First-principles data

formula  system  theory  remark  W 4f7/2 core-level binding energy relative to E_F (calibrated against one experimental peak) [eV]  W 4f7/2 BE shift from the substrate signal [eV]
adsorbate-free W(110)  surface W atom (bonded to 10 W, and to I of the adsorbate; level with the adsorbate-free surface's top heavy atom; one of 2 alike) beside reacted HI (split into I (on W) and H (on W)), adsorbate coverage of 0.88 per nm²  RPBE ΔSCF on r²SCAN+rVV10 geometries  its lab check passed, but had no case like this; other products may be lower  31.17  -0.22